First-principles data

r2SCAN+rVV10 gives a cubic LaRu2(110)/full-Heusler Co2FeAl(110) junction an interface separation energy of 3.92 J/m2, a shortest interatomic distance across the interface of 2.46 angstrom and a work function of the film minus that of the substrate of -1.26 eV.
r2SCAN+rVV10 gives the interface between Pt(111) and Zr-terminated SrZrO3(010) (orthorhombic perovskite type) (remark: this method failed a lab check: a work of adhesion's change between two substrates) a work of interfacial separation per unit area of 1.42 J/m2, a work of adhesion (lesser of the work of separation and twice the metal surface energy) of 1.42 J/m2 and an angle of contact of 109 deg.
r2SCAN+rVV10 gives a cubic NbC(100)/tetragonal Zn3P2(001) junction (remark: this method failed a lab check: work of separation) an interface separation energy of 0.72 J/m2.
r2SCAN+rVV10 gives a cubic CoSi(100)/cubic Mg3NF3(100) junction (remark: this method failed a lab check: work of separation) an interface separation energy of 1.71 J/m2.
r2SCAN+rVV10 gives the interface between RuAl(110) and SrHfO3(001) (orthorhombic perovskite type) (remark: this method failed a lab check: a work of adhesion's change between two substrates) a work of interfacial separation per unit area of 1.47 J/m2, a work of adhesion (lesser of the work of separation and twice the metal surface energy) of 1.47 J/m2 and an angle of contact of 117 deg.
r2SCAN+rVV10 predicts that a cubic FeRh(110)/cubic YPt3(110) junction has an interface separation energy of 4.51 J/m2, a shortest interatomic distance across the interface of 2.49 angstrom and a work function of the film minus that of the substrate of 0.09 eV.
r2SCAN+rVV10 predicts that the interface between Sr(001) and C(111) (diamond structure) (remark: this method failed its lab check) has a work of interfacial separation per unit area of 1.34 J/m2, a work of adhesion (lesser of the work of separation and twice the metal surface energy) of 0.84 J/m2 and an angle of contact of 0 deg.
r2SCAN+rVV10 gives a cubic Ba2MgWO6(110)/cubic InP(110) junction an interface separation energy of 0.70 J/m2, a shortest interatomic distance across the interface of 2.16 angstrom and an interface dipole (ID) of -0.98 eV.